DFT results

[PBEsol] PtPd3Te8 [P-3m1], (10-10) surface, 3.5 Å film: ionization energy = 4.61 eV
[r2SCAN] Ir3Si [I4/mcm, No. 140]: density of states within about 0.2 eV of the Fermi level = 0.528 states/eV per atom
[HSEsol+SOC] BaNiGe2 [R-3m], (11-20) surface, 8.1 Å film: computed band gap = 0.00 eV
[PBEsol] Y4CoAg [C2/c, No. 15]: bulk modulus = 56 GPa
[r2SCAN] beta-Nb2C, lanthanum substitutional on niobium (La_{Nb}), La doping level: 16.7%: lattice constant a = 5.570 Å, lattice constant c = 5.187 Å, mean distance from the doped site to its 3 nearest neighbours = 2.577 Å, change in volume per atom = 10.44 %
[GFN1-xTB (tight binding)] Ti3Se4 [P63/m, No. 176], zirconium substitutional on titanium (Zr_{Ti}), 1 in every 12 substituted: density of states within about 0.4 eV of the Fermi level = 2.757 states/eV per atom
[r2SCAN] LaIrZn [P-6m2], (11-20) surface, 6.5 Å film: work function = 3.40 eV
[PBEsol] ordered AlP0.4As0.4Sb0.2 [R3m, No. 160], (11-20) facet, 8.0 Å thin film: computed band gap = 0.83 eV
[OFR2] Co9Se8 [I4/mmm, No. 139], neutral selenium monovacancy (V_{Se}) (4-fold site), Se-rich limit, 34-atom supercell (remark: doubtful: it includes the strain energy of another functional's geometry): defect formation energy = 3.78 eV
[HSE06] Cu2CdTiSe2Te2 [Fmm2, No. 42]: computed band gap = 1.06 eV
[r2SCAN] Ca2LaCu [P4mm, No. 99], neutral copper-on-lanthanum antisite defect (Cu_{La}), 32-site supercell, all Δμ = 0 relative to the elemental phases: defect formation energy = 1.07 eV
[LDA] MgIn2Bi [P4/mmm, No. 123], neutral bismuth monovacancy (V_{Bi}), 32 atoms/cell: density of states within about 0.4 eV of the Fermi level = 0.478 states/eV per atom